First-principles data

At the PBE level, Pb on the Sn site in Mn3Sn (P63/mmc) (substitution level 1/6) shows an electronic DOS in a window of about ±0.4 eV centered on the Fermi energy of 1.041 states/eV per atom, a spin polarisation near the Fermi level of 24.25 %, a net spin magnetisation per cell of 30.29 μ_B and a maximum spin magnetic moment on a single atom of 1.715 μ_B.
At the r2SCAN level, Pt on the Cu site in θ-CuGa2 (substitution level 1/8) shows an electronic DOS in a window of about ±0.4 eV centered on the Fermi energy of 0.237 states/eV per atom.
At the PBE level, a neutral Ge antisite on the Ti site (8-fold site) in Ti5Ge3 (P63/mcm) (32-site supercell) shows an electronic DOS in a window of about ±0.4 eV centered on the Fermi energy of 0.743 states/eV per atom.
At the r2SCAN level, Zr on the Ti site (site 2 of 4) in Ti7CN6 (R-3m) (4.76% Zr substitution) shows an electronic DOS in a window of about ±0.4 eV centered on the Fermi energy of 0.381 states/eV per atom.
According to LAK, a neutral Cu-site vacancy in PtCuAl3 (P-3m1) (30-site supercell) has an electronic DOS in a window of about ±0.4 eV centered on the Fermi energy of 0.177 states/eV per atom.
According to rev-vdW-DF2, Sn on the Ti site in ordered Zr0.5Ti0.5Se1.5Te0.5 (Pm) (substitution level 1/4) has an electronic DOS in a window of about ±0.4 eV centered on the Fermi energy of 0.341 states/eV per atom.
According to PBEsol, O on the P site in NbP (P63/mmc) (25% O substitution) has an electronic DOS in a window of about ±0.4 eV centered on the Fermi energy of 0.406 states/eV per atom.
According to PBE, Rb substituting for Ba in Ba2SrSi6 (P-1) (1 in 8) has an electronic DOS in a window of about ±0.4 eV centered on the Fermi energy of 0.316 states/eV per atom.
According to PBEsol, BC8 Ge has an electronic DOS in a window of about ±0.4 eV centered on the Fermi energy of 0.245 states/eV per atom.
At the PBE level, C on the N site (next to 6 Zr) in Zr2NbN3 (P-3m1) (substitution level 1/12) shows an electronic DOS in a window of about ±0.4 eV centered on the Fermi energy of 0.361 states/eV per atom.
At the optB88-vdW level, Sc on the Ta site in HfTaC2 (R-3m) (14.3% Sc substitution) shows an electronic DOS in a window of about ±0.4 eV centered on the Fermi energy of 0.234 states/eV per atom.
At the PBEsol level, Ba4Pt2LiAuAs4 (Imm2) (remark: doubtful) shows an electronic DOS in a window of about ±0.4 eV centered on the Fermi energy of 0.375 states/eV per atom.
At the PBEsol level, a neutral Ti antisite on the Al site in ordered Ti2Ga0.5Al0.5C (P-6m2) (32-site supercell) shows an electronic DOS in a window of about ±0.4 eV centered on the Fermi energy of 0.514 states/eV per atom.
According to PBEsol, ZrTe2 (P-3m1) has an electronic DOS in a window of about ±0.4 eV centered on the Fermi energy of 0.335 states/eV per atom.
According to PBEsol, Nb on the W site in WReO6 (P4/mbm) (substitution level 1/4) has an electronic DOS in a window of about ±0.4 eV centered on the Fermi energy of 0.138 states/eV per atom.
According to PBE+rVV10L, I on the Te site in PbSnSe2Te (R3m) (substitution level 1/7) has an electronic DOS in a window of about ±0.4 eV centered on the Fermi energy of 0.489 states/eV per atom.
According to r2SCAN, the neutral N self-interstitial in Mo3CrN4 (P-3m1) (32-site supercell) has an electronic DOS in a window of about ±0.4 eV centered on the Fermi energy of 0.391 states/eV per atom, a spin polarisation near the Fermi level of 4.52 %, a net spin magnetisation per cell of 6.13 μ_B and a maximum spin magnetic moment on a single atom of 2.272 μ_B.
According to optB88-vdW, Sb on the Se site (site 3 of 3) in Pt3SSe3Te2 (P3m1) (substitution level 1/12) has an electronic DOS in a window of about ±0.4 eV centered on the Fermi energy of 0.304 states/eV per atom.
According to PBEsol, a neutral Ta vacancy in TaWMo2N4 (P2/m) (32-atom cell) has an electronic DOS in a window of about ±0.4 eV centered on the Fermi energy of 0.423 states/eV per atom.
According to PBE, a neutral N interstitial in Ru (Fm-3m) (27-site supercell) has an electronic DOS in a window of about ±0.4 eV centered on the Fermi energy of 0.963 states/eV per atom.
At the r2SCAN level, B1 YSe (remark: doubtful) shows an electronic DOS in a window of about ±0.4 eV centered on the Fermi energy of 0.446 states/eV per atom.
At the optB88-vdW level, a neutral S-on-Se antisite in Pt3SeS5 (P3m1) (36-atom cell) shows an electronic DOS in a window of about ±0.4 eV centered on the Fermi energy of 0.137 states/eV per atom.
According to PW91, rhombohedral Sb (R-3m) (remark: doubtful) has an electronic DOS in a window of about ±0.4 eV centered on the Fermi energy of 0.141 states/eV per atom.
At the LAK level, Y on the Sr site in SrAl4 (I4/mmm) (substitution level 1/5) shows an electronic DOS in a window of about ±0.4 eV centered on the Fermi energy of 0.302 states/eV per atom.